{"compound": "ordered Mo0.5W0.5S3", "space_group": "P4cc, no. 103", "method": "TM", "remark": "doubtful: it includes the strain energy of another functional's geometry", "alloy formation enthalpy from the P4/ncc parent compounds WS3 and MoS3 [meV per atom]": -0.451}